Compound & Symmetry & Case & Functional & Remark & E_vac − E_F [eV] \\
\hline
(100)-oriented VCoNi2Si5 surface & Imm2 & 7.6 Å thick & DFT-HSE06 & - & 4.6 \\
(11-20)-oriented BaSrMgPd surface & R3m & 4.6 Å thick & DFT-PBEsol & - & 2.5 \\
(110)-oriented Y2CoZn surface & P4/mmm & 4.8 Å thick & DFT-HSE06 & doubtful & 3.3 \\
SrScIn & - & (100)-oriented slab, film thickness ~7 Å, plane indexed on the ordered lattice & optB88-vdW & - & 2.7 \\
Fe3B2 & P4/mbm & (101) surface, 6.3 Å film & DFT-HSE06 & doubtful & 4.2 \\
ZrTiSe2Te2 & - & As_{Te} center (site 4 of 4) in a sheet, 1 out of 12 & DFT-HSE06 & - & 5.4 \\
(100)-oriented MgGa2Al2 surface & I4/mmm & 4.1 Å thick & DFT-HSE06 & - & 4.1 \\
(0001)-oriented Mg2In7 surface & P-31m & 14.6 Å thick & BEEF-vdW & doubtful: the k-mesh, or the interpolation on it, may be too coarse & 4.2 \\
CoGaGe & - & (110)-oriented slab, thickness: approx. 10 Å, indexing: ordered cell, substitution: Mn for outermost Co & DFT (LDA) & - & 4.6 \\
(110)-oriented Ti4TaAl5 surface & P4/mmm & 5.9 Å thick & DFT-PBEsol & - & 4.2 \\
(11-20)-oriented YRhAl4Ge2 surface & R-3m & 6.1 Å thick & DFT-HSE06 & - & 4.4 \\
V2Sn2S3Se5 & - & v_{S}^0 center (site 2 of 3) in a sheet, 36 atoms per supercell & DFT-r2SCAN & - & 5.6 \\
Ca2Ag & - & (10-10)-oriented slab, ≈7 Å thick, Ca → Sr substitution at the outermost Ca sites & DFT-r2SCAN & - & 2.5 \\
(110)-oriented Ti3Ni2 surface & P4/mmm & 8.4 Å thick & HSEsol & - & 4.0 \\
(100)-oriented Hf2AlSi2 surface & Immm & 7.7 Å thick & DFT-HSE06 & - & 4.3 \\
CaSc4Pd5 & - & (110) film, about 9 Å thick (on the ordered crystal's own axes) & DFT-r2SCAN & - & 3.4 \\
(010)-oriented Y2ZnSn surface & P21/m & 4.2 Å thick & DFT-r2SCAN & - & 3.1 \\
(001)-oriented Fe2Ni5 surface & C2/c & 12.7 Å thick & DFT-PBEsol & - & 4.5 \\
(11-20)-oriented ScZrCu4Ga2 surface & P-6m2 & 6.2 Å thick & BEEF-vdW & - & 4.6 \\
Y2CuGa & Fm-3m & (110) surface, 12.3 Å film & DFT-HSE06 & - & 3.5 \\
(110)-oriented W3MoCr2 surface & P4/mmm & 6.5 Å thick & DFT-PBEsol & - & 4.9 \\
(001)-oriented TiSi2-type TiGe2 surface & - & 8.7 Å thick & DFT-PBEsol & - & 4.1 \\
(010)-oriented CaAu2Zn5 surface & Immm & 11.1 Å thick & HISS & - & 3.9 \\
NbAu2 & I4/mmm & (001) surface, 18.1 Å film & DFT-PBEsol & - & 4.5 \\